Simulation summary

At the rev-vdW-DF2 level, a layer of O adatoms on the Si-terminated HfSi(210) surface (b < c < a setting) (1.07 nm² cell) (remark: not checked against measurements) shows an average formation energy per adsorbate at a coverage of 0.9 nm⁻², relative to gas-phase O2 of -4.20 eV, an average formation energy per adsorbate at a coverage of 3.7 nm⁻², relative to gas-phase O2 of -4.13 eV, an average formation energy per adsorbate at a coverage of 5.6 nm⁻², relative to gas-phase O2 of -4.10 eV, an average formation energy per adsorbate at a coverage of 7.5 nm⁻², relative to gas-phase O2 of -4.08 eV, an average formation energy per adsorbate at a coverage of 9.4 nm⁻², relative to gas-phase O2 of -4.05 eV and an average formation energy per adsorbate at a coverage of 11.2 nm⁻², relative to gas-phase O2 of -4.02 eV.

According to rev-vdW-DF2, an acac adlayer on Ni/Si-terminated NiSi(111) (1.54 nm² cell, acac: acetylacetonate) (remark: not checked against measurements; a forced packing, past saturation) has an average formation energy per adsorbate at a coverage of 3.2 nm⁻², relative to gas-phase CH4, H2O and H2 of 3.86 eV.

At the optB88-vdW//rev-vdW-DF2 level, atomic bromine adsorbed as a layer on Hf/N-terminated HfN(100) (1.03 nm² cell) (remark: not checked against measurements; a forced packing, past saturation; the program warned about an electronic state) shows an average formation energy per adsorbate at a coverage of 9.7 nm⁻², relative to gas-phase Br2 of -2.25 eV.

According to r2SCAN+rVV10//rev-vdW-DF2, OH-covered Si-terminated C54-TiSi2(111) (1.36 nm² cell) (remark: not checked against measurements; the surface itself rearranges; lies above a mixture of thinner and denser layers in rev-vdW-DF2) has a mean energy of formation per adsorbate from H2O(g) and H2(g) at 2.2 per nm² of -1.07 eV and a mean energy of formation per adsorbate from H2O(g) and H2(g) at 4.4 per nm² of -1.12 eV.

At the RPBE//rev-vdW-DF2 level, adsorbed layer of N atoms on Ni(111) (0.85 nm² cell) (remark: not checked against measurements; at best metastable in rev-vdW-DF2; lies above a mixture of thinner and denser layers in rev-vdW-DF2) shows an average formation energy per adsorbate at a coverage of 16.5 nm⁻², relative to gas-phase N2 of 1.57 eV.

According to RPBE//rev-vdW-DF2, CHC* on Ru(0001) (1.02 nm² cell) (remark: at best metastable in rev-vdW-DF2; a forced packing, past saturation) has a mean energy of formation per adsorbate from CH4(g) and H2(g) at 10.8 per nm² of 4.24 eV.

At the optB88-vdW//rev-vdW-DF2 level, BH* on Mo(111) (1.2 nm² cell) (remark: lies above a mixture of thinner and denser layers in rev-vdW-DF2) shows a mean energy of formation per adsorbate from BH3(g) and H2(g) at 2.5 per nm² of -1.96 eV.

According to RPBE//rev-vdW-DF2, nitrogen adatom layer on the silicon-terminated CoSi2(111) surface (1.12 nm² cell) (remark: not checked against measurements; the surface itself rearranges; at best metastable in rev-vdW-DF2; may be far too high, as forms that rebuild the surface were set aside) has an average formation energy per adsorbate at a coverage of 11.7 nm⁻², relative to gas-phase N2 of 0.14 eV and an average formation energy per adsorbate at a coverage of 14.3 nm⁻², relative to gas-phase N2 of 0.24 eV.